{"compound": "AgCu2SbTe4", "space_group": "I-42m", "method": "hybrid DFT (HSE06)", "remark": "doubtful", "calculated smallest direct gap [eV]": 0.366}
{"compound": "NbPd2Al", "space_group": "P4/mmm", "system": "at 8 GPa", "method": "DFT (PBEsol)", "density of states within about 0.2 eV of the Fermi level [states/eV per atom]": 0.566, "mean Fermi velocity [10⁵ m/s]": 4.845}
{"compound": "HfPtSn2S8", "space_group": "C2/m", "method": "DFT (PBEsol)", "shear modulus (Hill average) [GPa]": 26.63, "Young's modulus (Hill average) [GPa]": 65.66, "Poisson's ratio (Hill average)": 0.233, "longitudinal speed of sound in a polycrystal [km/s]": 3.757, "transverse speed of sound in a polycrystal [km/s]": 2.217}
{"compound": "R-diniobium pentoxide", "method": "r²SCAN+D3(BJ)", "mean electronic relative permittivity": 4.718, "long-wavelength refractive index (mean over directions)": 2.172, "experiment": "Nb2O5 (B, C2/c): refractive index 2.64 (at 632.8 nm)"}
{"compound": "nickel(III) fluoride (NiF3)", "space_group": "Pm-3m, #221", "method": "SevenNet-l3i5 (machine-learned potential)", "volume [Å³/atom]": 14}
{"compound": "Hf3Mn2In", "space_group": "Cmmm", "method": "hybrid DFT (HSE06)", "remark": "doubtful: a missing or small moment may come from starting with too little spin, or none; without LO-TO splitting", "highest zone-center phonon [cm-1]": 242}
{"compound": "BaSrGa4S4Se4", "space_group": "C222", "system": "at 4 GPa", "method": "hybrid DFT (HSE06)", "remark": "doubtful: two programs disagree under PBEsol", "lattice constant a [Å]": 6.066, "mean distance to the nearest neighbour [Å]": 2.418, "mean distance from the Ga site to its 4 nearest neighbours [Å]": 2.339}
{"compound": "HfScAu8Zn2", "space_group": "P-1, #2", "system": "under 3 GPa pressure", "method": "hybrid DFT (HSE06)", "volume [Å³/atom]": 17}
{"compound": "CdPbSnS3", "space_group": "Pmn2_1, #31", "method": "PET-MAD-S 1.6 (machine-learned potential)", "transverse speed of sound in a polycrystal [km/s]": 1.912, "elastic Debye temperature [K]": 218.8}
{"compound": "CeCoGe3", "space_group": "I4mm, #107", "system": "+1% [100] uniaxial strain, lateral dimensions fixed", "method": "DFT (r2SCAN)", "lowest optical phonon at the zone centre (negative if imaginary) [cm⁻¹]": 100.2}
{"compound": "Ir5Ni", "space_group": "P4/mmm, #123", "system": "biaxially strained by +2% in the (110) plane", "method": "hybrid DFT (HSE06)", "lowest optical phonon at the zone centre (negative if imaginary) [cm⁻¹]": 68.44}
{"compound": "Hg4STe3", "space_group": "P3m1", "method": "DFT (r2SCAN)", "volume [Å³/atom]": 33}
{"compound": "Hf2Sn", "space_group": "Cmmm, #65", "method": "HISS+SOC", "volume [Å³/atom]": 21}
{"compound": "LaY3Ni4", "space_group": "Cm, #8", "method": "HSEsol", "calculated band gap [eV]": 0.0}
{"compound": "Ca3S2Se", "space_group": "P-3m1, #164", "system": "biaxially strained by -3.6% in the (10-10) plane, cell otherwise fixed", "method": "DFT (r2SCAN)", "mean distance to the nearest neighbour [Å]": 2.793, "shortest distance from Se to its first shell of neighbours [Å]": 2.854, "longest distance from Se to its first shell of neighbours [Å]": 2.898}
{"compound": "CaScLi2Ga2", "space_group": "P-3m1", "system": "+1.5% biaxial strain in the (0001) plane", "method": "DFT (PBEsol)", "lowest optical phonon at the zone centre (negative if imaginary) [cm⁻¹]": 87.15}